Simulation summary

compound  space group  functional  result  experiment
tetragonal SrZrO3  I4/mcm  DFT-PBEsol  crystallographic density D_x 5.481 g/cc; ⟨d_NN⟩ 2.187 Å; a-axis length 5.744 Å; lattice constant c 8.332 Å; mean Zr-site bond distance (CN = 6) 2.087 Å  density = 5.3 g/cm³ (tetragonal perovskite, 1173 K, theoretical density), a = 5.85, c = 8.295 Å (tetragonal, high-temperature form, above 900 C)
Re₃Rh₅  Pmm2  DFT-PBEsol  crystallographic density D_x 16.09 g/cc; ⟨d_NN⟩ 2.659 Å; a-axis length 2.706 Å; unit-cell parameter b 4.327 Å; lattice constant c 9.460 Å; mean Rh-site bond distance (CN = 12) 2.694 Å  -